{"compound": "V2O5", "space_group": "Fdd2", "method": "evGW0@PBEsol", "theoretical largest energy gap near the Fermi level [eV]": 5.819, "theoretical energy separation between the highest filled and lowest empty states [eV]": 5.819, "expt.": "V2O5 (orthorhombic, Pmmn): optical gap = 2.2 eV (single crystal, optical absorption edge)"}